{"formula": "Hf0.6La0.4O1.8/4H-SiC", "xc": "r²SCAN with hybrid band edges", "remark": "a learned potential made the glass; this method failed a lab check: barrier for electrons", "CBM of the insulator relative to the semiconductor [eV]": 0.264}
{"formula": "P63/mmc V2AlC(0001) on P63/mmc Zr2N2S(0001)", "xc": "r²SCAN+rVV10 with HSE06 band edges", "remark": "this method failed a lab check: a barrier's change between two metals on one substrate", "n-type SBH [eV]": -0.23, "p-type SBH [eV]": 1.66}
{"formula": "SrSi on top of ZnO(0001)", "xc": "r²SCAN with HSE06 band edges", "remark": "this method failed its lab check", "n-type SBH [eV]": -1.26, "p-type SBH [eV]": 3.76}
{"formula": "R-3m LiPb(11-20) on C2/m MgMoO4(010)", "xc": "r²SCAN+rVV10 with HSE06 band edges", "remark": "this method failed a lab check: a barrier's change between two metals on one substrate", "n-type SBH [eV]": 0.67, "p-type SBH [eV]": 4.45}
{"formula": "TaO2(110)/AgLaOS(001)", "xc": "r²SCAN+rVV10 with HSE06 band edges", "remark": "this method failed a lab check: a barrier's change between two metals on one substrate", "n-type SBH [eV]": 1.24, "p-type SBH [eV]": 1.16}
{"formula": "VNi3 on GaN(000-1)", "xc": "r²SCAN with HSE06 band edges", "remark": "this method failed its lab check", "n-type SBH [eV]": 0.84, "p-type SBH [eV]": 2.31}
{"formula": "Ta2B on 4H-SiC(000-1)", "xc": "r²SCAN with HSE06 band edges", "remark": "this method failed its lab check", "n-type SBH [eV]": 1.37, "p-type SBH [eV]": 1.77}
{"formula": "NiB on top of SiGe(100)", "xc": "r²SCAN with HSE06 band edges", "remark": "this method failed its lab check", "n-type SBH [eV]": 0.69, "p-type SBH [eV]": 0.34}
{"formula": "AlB2-type YSi2(10-11)/HfO2(010) (Pbca)", "xc": "r²SCAN+rVV10 with HSE06 band edges", "remark": "this method failed a lab check: a barrier's change between two metals on one substrate", "n-type SBH [eV]": 1.39, "p-type SBH [eV]": 4.62}
{"formula": "V2AlC(0001)/ZnO(11-20)", "xc": "r²SCAN+rVV10 with HSE06 band edges", "remark": "this method failed a lab check: a barrier's change between two metals on one substrate", "n-type SBH [eV]": -0.06, "p-type SBH [eV]": 2.58}
{"formula": "rhombohedral perovskite-structured LaAlO3(10−10) covered by Cu(001)", "xc": "r²SCAN+rVV10 with HSE06 band edges", "n-type SBH [eV]": 1.63}
{"formula": "Ir3Si4(100)/TlF(001)", "xc": "r²SCAN+rVV10 with HSE06 band edges", "remark": "this method failed a lab check: a barrier's change between two metals on one substrate", "n-type SBH [eV]": 0.50, "p-type SBH [eV]": 3.00}